First-principles data

Q: What does r2SCAN + spin-orbit coupling give for p-type carriers in Zn4P6N12Te [I-43m] (remark: The holes are so heavy that they may hop rather than move in bands, which the calculation assumes)?
A: The Seebeck coefficient at 900 K (doping 1e+18 per cm³) is 839 μV/K, the Seebeck coefficient at 900 K (doping 1e+19 per cm³) is 641 μV/K, the Seebeck coefficient at 900 K (doping 1e+20 per cm³) is 443 μV/K and the Seebeck coefficient at 900 K (doping 1e+21 per cm³) is 244 μV/K.

Task: estimate the r2SCAN + spin-orbit coupling result for p-type carriers in anti-K2NiF4-type Ba4Bi2O (remark: The undoped crystal's own electrons and holes change the coefficient by 10 μV/K or more up to 10¹⁸ per cm³ at 600 K and up to 10¹⁹ at 900 K, and the second set's often at heavier doping and lower temperature too. Those values hang on the gap, and on giving electrons and holes the same relaxation time. r2SCAN usually makes a gap too narrow. HSE06 gives these bands a gap of 0.48 eV).
Answer: Seebeck coefficient at 900 K (doping 1e+18 per cm³) 60 μV/K, Seebeck coefficient at 900 K (doping 1e+19 per cm³) 254 μV/K, Seebeck coefficient at 900 K (doping 1e+20 per cm³) 146 μV/K and Seebeck coefficient at 900 K (doping 1e+21 per cm³) 64 μV/K